First-principles data

clean TiN(100) surface, reaction [C6H5S]* + Mo(CO)6 → [C6H5S]Mo(CO)5* + CO at a full inhibitor layer of benzenethiol (bound by PhSH → C6H5S* + ½ H2; 2.8 per nm²), 1.78 nm² cell by r2SCAN+rVV10 (remark: not checked against measurements; an unconfirmed saddle; its electronic state is in doubt) -> activation barrier from the adsorbed state 1.16 eV
amorphous MoO3 with 4.1 × 10¹⁴ OH/cm² (model of Mo native oxide), reaction O-H* + Ru(tmm)(CO)3 → O-Ru(CO)3(tmm·H)* (Ru(tmm)(CO)3 = tricarbonyl(trimethylenemethane)ruthenium) at a full inhibitor layer of bis(dimethylamino)dimethylsilane (bound by SiMe2(NMe2)2 + H* → SiC4H12N* + C2H7N; 2.0 per nm²), 1.46 nm² cell, gas at 10 Pa by transition-state theory on HSE06-D3(BJ)//r2SCAN+rVV10 (remark: not checked against measurements; a structure isn't fully relaxed; from a constrained structure, not a true saddle; one patch of a glass that a learned potential made; the product can fall back, so it assumes a further step that takes 1 s; with estimated vibrations) -> log10 of the net rate per site in s⁻¹ at 150 °C, ignoring competing reactions -16.2, log10 of the net rate per site in s⁻¹ at 250 °C, ignoring competing reactions -15.6, log10 of the net rate per site in s⁻¹ at 350 °C, ignoring competing reactions -15.3
clean Ru(0001), bis(ethylcyclopentadienyl)ruthenium adsorbed on a full inhibitor layer of (diethylamino)trimethylsilane (bound by SiMe3(NEt2) → SiC7H18N* + ½ H2; 1.9 per nm²), less one molecule per cell,, 1.57 nm² cell by rev-vdW-DF2//r2SCAN+rVV10 (remark: not checked against measurements; the inhibitors move aside, over an unknown barrier) -> adsorption energy for molecular (undissociated) adsorption, negative if favorable -2.11 eV
amorphous Al2O3 with 7.2 OH per nm², reaction O-H* + MoO2(acac)2 → O-MoO2(acac)* + Hacac (MoO2(acac)2 = bis(acetylacetonato)dioxomolybdenum) at a full inhibitor layer of bis(dimethylamino)dimethylsilane (bound by SiMe2(NMe2)2 + H* → SiC4H12N* + C2H7N; 1.8 per nm²), 1.11 nm² cell by ωB97M-V//r2SCAN+rVV10 (remark: not checked against measurements; one patch of a glass that a learned potential made; the slab has a lower form) -> adsorbed-product state energy with respect to the isolated reactants -1.19 eV, ΔE, separated reactants → separated products -0.54 eV
Mo(110) with a (2×1) array of threefold-coordinated O adatoms at a coverage of 0.5 ML, reaction MoO2Cl2 → MoO2Cl* + Cl*, 1.12 nm² cell, gas at 10 Pa by transition-state theory on optB88-vdW//r2SCAN+rVV10 (remark: r2SCAN+rVV10 missed its lab check on sticking probabilities; a bond of the adsorbed molecule is much longer than in the gas; a lower path may exist; its electronic state is in doubt; other bonds change too; the path was followed in a higher electronic state; the product can fall back, so it assumes a further step that takes 1 s) -> log10 of the net rate per site in s⁻¹ at 150 °C, ignoring competing reactions 0.0, log10 of the net rate per site in s⁻¹ at 250 °C, ignoring competing reactions 0.0, log10 of the net rate per site in s⁻¹ at 350 °C, ignoring competing reactions 0.0, log10 of the net rate per site in s⁻¹ at 450 °C, ignoring competing reactions 0.0
Si(100)(2×1) saturated with one OH/H pair per dimer (all OH on one side of the row), reaction Si-H* + MoCl5 → Si-Cl* + MoHCl4 at a full inhibitor layer of (dimethylamino)trimethylsilane (bound by SiMe3(NMe2) + H* → SiC3H9* + C2H7N; 3.4 per nm²), less one molecule per cell,, 1.18 nm² cell, gas at 10 Pa by transition-state theory on optB88-vdW//r2SCAN+rVV10 (remark: not checked against measurements; an unconfirmed saddle; with estimated vibrations) -> log10 of the reverse rate constant in s⁻¹ at 400 °C 4.5, log10 of the reaction probability at 400 °C -6.1
bare Cu(111), reaction SiMe2Cl2 → SiMe2Cl* + Cl* (SiMe2Cl2 = dichlorodimethylsilane), 0.88 nm² cell by RPBE//r2SCAN+rVV10 (remark: not checked against measurements) -> adsorbed-product state energy with respect to the isolated reactants 0.73 eV
amorphous HfO2 with 6.7 OH per nm², reaction O-H* + Hf(NO3)4 → O-Hf(NO3)3* + HNO3 at a full inhibitor layer of (dimethylamino)trimethylsilane (bound by SiMe3(NMe2) + H* → SiC3H9* + C2H7N; 2.5 per nm²), 1.19 nm² cell by HSE06-D3(BJ)//r2SCAN+rVV10 (remark: not checked against measurements; one patch of a glass that a learned potential made) -> ΔE, separated reactants → separated products -0.73 eV